| Crystal | Symmetry | Case | Functional | Remark | Result | observed |
|---|---|---|---|---|---|---|
| A15 Nb₃Al | - | Re incorporated on the Al sublattice (ReAl), 1/8 substitution | hybrid DFT (HSE06) | - | substitution energy -0.52 eV | - |
| rock-salt ZnO | Fm-3m | Ca substituting for Zn, 12.5% Ca | DFT (PBEsol) | - | calculated widest gap near the Fermi level 0.922 eV; calculated gap between filled and empty levels 0.922 eV | undoped ZnO (hexagonal, P63mc): band gap 3.35 eV |
| LaBSiO5 | P31 | neutral Cu interstitial, 24-atom cell | PBEsol+U | - | net spin moment of the cell 1 μB; largest spin moment on one atom 0.193 μB | - |
| Pd₅Cu₅B₂ (palladium copper boride) | F4̄3m, No. 216 | O incorporated on the B sublattice (OB), 1/4 substitution | hybrid DFT (HSE06) | doubtful: it includes the strain energy of another functional's geometry | substitution energy 0.88 eV | - |